First-principles data

| Formula | Symmetry | System | Theory | Remark | Result |
|---|---|---|---|---|---|
| Lu4P2S3 | P-6m2 | Si on the P site (site 2 of 2), 1 in 6 | r2SCAN+rVV10 | doubtful | total spin moment per cell 0.407 Bohr magnetons; largest local magnetic moment (spin contribution) 0.073 Bohr magnetons |
| Ga2CS | R3m | neutral Ga monovacancy (3-fold site), 28-atom cell | rVV10 | doubtful | total spin moment per cell 1.006 Bohr magnetons |
| ordered In0.5Ga0.5N | P3m1 | neutral In monovacancy, 36-atom cell | DFT-PBE | - | total spin moment per cell 2.991 Bohr magnetons; largest local magnetic moment (spin contribution) 0.255 Bohr magnetons |
| ordered WSe0.25Te1.75 | Pm | Fe on the W site (site 1 of 4), 1 in 8 | rev-vdW-DF2 | - | total spin moment per cell 2.001 Bohr magnetons; largest local magnetic moment (spin contribution) 1.921 Bohr magnetons |
| Sc2Ti2O7 | C2/m | Pb on the Sc site, 25% Pb | DFT-PBE | doubtful: the moment doesn't fit the electron count, so bands are partly filled on this k-mesh | total spin moment per cell 0.769 Bohr magnetons; largest local magnetic moment (spin contribution) 0.194 Bohr magnetons |
| ordered GaSe0.25S0.75 | Pm | neutral Ga monovacancy (site 4 of 4), 32-atom cell | PBE+D3(BJ) | doubtful | total spin moment per cell 0.007 Bohr magnetons; largest local magnetic moment (spin contribution) 0.001 Bohr magnetons |
| TiSi5C6 | P3m1 | B on the C site (site 1 of 6), 16.7% B | DFT-PBE | - | total spin moment per cell 1 Bohr magnetons; largest local magnetic moment (spin contribution) 0.403 Bohr magnetons |
| ordered MoSSe0.5Te0.5 | P3m1 | Al on the Mo site (site 4 of 4), 1 in 12 | DFT (r2SCAN) | doubtful | total spin moment per cell 0.414 Bohr magnetons; largest local magnetic moment (spin contribution) 0.148 Bohr magnetons |
| NbWSe3Te | P3m1 | V substituting for Nb, 1 in 4 | hybrid DFT (HSE06) | - | total spin moment per cell 3.799 Bohr magnetons; largest local magnetic moment (spin contribution) 1.718 Bohr magnetons |
| SiO2 | C2 | H substituting for O (site 4 of 5), 1 in 16 | DFT-PBE | - | total spin moment per cell 1 Bohr magnetons; largest local magnetic moment (spin contribution) 0.203 Bohr magnetons |
| NaPt2Se3 | P63mc | neutral Na-on-Pt antisite (6-fold site), 24-atom cell | revTPSS | doubtful: the moment doesn't fit the electron count, so bands are partly filled on this k-mesh | total spin moment per cell 0.777 Bohr magnetons; largest local magnetic moment (spin contribution) 0.194 Bohr magnetons |
| MnAlO3 | P-1 | Zn substituting for Mn, 1 in 6 | AM05 | - | total spin moment per cell 3 Bohr magnetons; largest local magnetic moment (spin contribution) 3.549 Bohr magnetons |
| BaInBO3F2 | P-62c | neutral B monovacancy, 48-atom cell | DFT-PBEsol | - | total spin moment per cell 2.921 Bohr magnetons; largest local magnetic moment (spin contribution) 0.653 Bohr magnetons |
| Li5CuCl6 | P3m1 | Cd on the Li site (site 2 of 5), 1 in 15 | DFT-PBE | doubtful | total spin moment per cell 1 Bohr magnetons |
| CaZrNb2O8 | C2 | neutral Nb monovacancy (site 1 of 2), 24-atom cell | MS2 | - | total spin moment per cell 5 Bohr magnetons; largest local magnetic moment (spin contribution) 0.889 Bohr magnetons |
| ordered Cs0.75Rb0.25F | Pm-3m | neutral F monovacancy (next to 4 Cs and 2 Rb), 32-atom cell | DFT-PBE | - | total spin moment per cell 0.926 Bohr magnetons; largest local magnetic moment (spin contribution) 0.129 Bohr magnetons |
| α-BeCl2 | Ibam | Te on the Cl site, 5% Te | r2SCAN+D3(BJ) | - | total spin moment per cell 1 Bohr magnetons; largest local magnetic moment (spin contribution) 0.490 Bohr magnetons |
| ordered LiTa0.5Nb0.5O3 | R3 | Mo on the Ta site, 1 in 4 | rSCAN | - | total spin moment per cell 1 Bohr magnetons; largest local magnetic moment (spin contribution) 0.720 Bohr magnetons |
| beta-Si3N4 | - | B on the Si site, 16.7% B | DFT-PBEsol | doubtful: the moment doesn't fit the electron count, so bands are partly filled on this k-mesh | total spin moment per cell 0.609 Bohr magnetons; largest local magnetic moment (spin contribution) 0.171 Bohr magnetons |
| ordered Ge1.5Si1.5N4 | Cc | In on the Ge site (site 2 of 3), 1 in 6 | AM05 | doubtful | total spin moment per cell 0.494 Bohr magnetons; largest local magnetic moment (spin contribution) 0.127 Bohr magnetons |
| ordered Si0.5Ge2.5N4 | Pm | neutral N monovacancy (site 1 of 8), 28-atom cell | DFT (r2SCAN) | doubtful | total spin moment per cell 1 Bohr magnetons |
| ordered In0.6Ga0.4P0.2As0.8 | Cm | neutral As monovacancy (next to 3 Ga and 1 In), 30-atom cell | DFT-PBEsol | doubtful | total spin moment per cell 0.270 Bohr magnetons; largest local magnetic moment (spin contribution) 0.026 Bohr magnetons |
| ReAg2Cl6 | R-3 | neutral Ag-on-Re antisite, 36-atom cell | hybrid DFT (HSE06) | not the ground state | total spin moment per cell 5.999 Bohr magnetons; largest local magnetic moment (spin contribution) 2.206 Bohr magnetons |
| BeCd2HgSe4 | Pmm2 | Bi on the Se site (next to 2 Be and 2 Cd), 1 in 16 | DFT-PBEsol | - | total spin moment per cell 0.990 Bohr magnetons; largest local magnetic moment (spin contribution) 0.263 Bohr magnetons |